First-principles data

1. lithium chloride (LiCl) (P6₃mc, No. 186), (10-10) surface: r2SCAN surface energy per unit area 0.25 J m⁻²
2. Nb₂Zr₂C₃ (C2/m, No. 12), (201) surface: r2SCAN+rVV10 surface energy per unit area 2.63 J m⁻²